Calculated properties

compound & symmetry & functional & remark & energy relative to the composition-weighted average of Al2NP and Ga2NP in their R3m forms [meV per atom] \\
\hline
AlGaNP & P1, #1 & r2SCAN & doubtful: it includes the strain energy of another functional's geometry & -20.70 \\